{"formula": "CuTaNbTe4", "sg": "Pm", "xc": "DFT (r2SCAN)", "elastic stiffness constant C46 [GPa]": 2.3}
{"formula": "intermetallic ZrAg9", "sg": "C2/m, no. 12", "xc": "DFT (r2SCAN)", "Fermi-level DOS projected onto Zr 4d orbitals (per eV per Zr atom)": 1.54, "Fermi-level DOS projected onto Ag 4d orbitals (per eV per Ag atom)": 0.050}
{"formula": "Ca2Ni2Au", "sg": "Immm", "xc": "DFT (r2SCAN)", "shear modulus G [GPa]": 31.2, "Young's modulus E [GPa]": 82.5, "Poisson's ratio": 0.32, "mass density [g/cc]": 6.82, "bulk modulus (K) [GPa]": 75.0, "universal anisotropic index": 0.81}
{"formula": "sarcopside-type Ni3(PO4)2", "xc": "r2SCAN+U", "shear modulus G [GPa]": 63.3, "Young's modulus E [GPa]": 160, "Poisson's ratio": 0.26, "mass density [g/cc]": 4.38, "bulk modulus (K) [GPa]": 109, "universal anisotropic index": 0.40}
{"formula": "LiNpBr6 (lithium neptunium bromide)", "sg": "R-3, no. 148", "xc": "hybrid DFT (HSE06)", "calculated energy gap [eV]": 1.9}
{"formula": "LiFe(SeO4)2", "sg": "C2/m", "xc": "r2SCAN+U", "elastic stiffness constant C46 [GPa]": 12.4}
{"formula": "intermetallic GdMg2Cu9", "sg": "P63/mmc, no. 194", "xc": "DFT (r2SCAN)", "incompressibility [GPa]": 112}
{"formula": "Ag1 Ca1 Cu2 In3 Y2", "sg": "Amm2, no. 38", "xc": "DFT (r2SCAN)", "per-atom electron population of the occupied In(5s) states": 1.3, "mean energy of the filled indium 5s states measured from the Fermi level [eV]": -5.71, "per-atom electron population of the occupied In(5p) states": 2.6, "mean energy of the filled indium 5p states measured from the Fermi level [eV]": -2.23}
{"formula": "K3Hg4", "sg": "Immm", "xc": "DFT (r2SCAN)", "imaginary dielectric function ε2 (interband only) at 0.5 eV": 36, "imaginary dielectric function ε2 (interband only) at 0.75 eV": 12, "imaginary dielectric function ε2 (interband only) at 1 eV": 7.2, "imaginary dielectric function ε2 (interband only) at 1.25 eV": 4.6, "imaginary dielectric function ε2 (interband only) at 1.5 eV": 4.5, "imaginary dielectric function ε2 (interband only) at 2 eV": 1.7}
{"formula": "Ag1 In5 Se4 Te4", "sg": "P-42m, no. 111", "xc": "r2SCAN+rVV10", "first-neighbor distance r(In–Se) [angstrom]": 2.61, "first-neighbor distance r(In–Te) [angstrom]": 2.75, "first-neighbor distance r(Ag–Te) [angstrom]": 2.77}
{"formula": "Gd1 Ge1 Ni2 Si1", "sg": "I4mm, no. 107", "xc": "DFT (r2SCAN)", "mean Bader basin volume V_Bader of Gd [Å3]": 16.6, "mean Bader basin volume V_Bader of Ni [Å3]": 13.8, "mean Bader basin volume V_Bader of Ge [Å3]": 17.9, "mean Bader basin volume V_Bader of Si [Å3]": 15.5}
{"formula": "ordered NaI0.75Br0.25", "sg": "P2/c, no. 13", "xc": "r2SCAN+rVV10", "main component Vzz of the EFG tensor at Br [×10²¹ V/m²]": -1.19, "Br quadrupolar asymmetry parameter ηQ": 0.97, "Br quadrupolar coupling constant CQ (absolute value) [MHz]": 8.86, "highest NQR transition frequency for Br [MHz]": 5.08}
{"formula": "Sc2Ir5B4", "sg": "Fmmm", "xc": "DFT (r2SCAN)", "product of resistivity and electron mean free path along the least favourable axis [×10⁻¹⁶ Ω m²]": 24.7}
{"formula": "Ba2AgZn6Ga", "sg": "C2/m", "xc": "DFT (r2SCAN)", "product of resistivity and electron mean free path along the least favourable axis [×10⁻¹⁶ Ω m²]": 32.4}
{"formula": "Pb3Bi2O8 (lead bismuth oxide)", "sg": "C2/m, no. 12", "xc": "DFT (r2SCAN)", "mean Bader basin volume V_Bader of Pb [Å3]": 17.1, "mean Bader basin volume V_Bader of Bi [Å3]": 21.8, "mean Bader basin volume V_Bader of O [Å3]": 16.0}
{"formula": "ScNi3CuB (scandium nickel copper boride)", "sg": "P6/mmm, no. 191", "xc": "DFT (r2SCAN)", "shear modulus G [GPa]": 76.4, "Young's modulus E [GPa]": 200, "Poisson's ratio": 0.31, "mass density [g/cc]": 7.00, "bulk modulus (K) [GPa]": 174, "universal anisotropic index": 0.14}